Calculated properties

HSE06 run on interstitial H near the SiO2/Ge(001) interface, 4.2 Å into Ge from interface 2, 2 Ge bonds at q = +1, 1 Ge bonds at q = -1 (remark: one site in one model; its depth differs with its charge) finished: net spin moment (charge state +1) = 0.00 μB, length of the H atom's shortest bond, to Ge (charge state +1) = 1.696 Å, intrinsic atomic orbital (IAO) charge of the H atom (charge state +1) = -0.09 e